Simulation summary

Formula; Symmetry; Functional; Result
BeGe4Sb2Ti3; P4/nmm, tetragonal; r²SCAN; "mass density 6.75 g/cm^3; formation energy with respect to competing phases 99 meV per atom; energy of cohesion 4.16 eV atom⁻¹; total density of states (TDOS) at E_F 0.34 per eV per atom"
RbSc2Hf4TiN8; R-3m; r²SCAN; magnetization M 0.00 μ_B/atom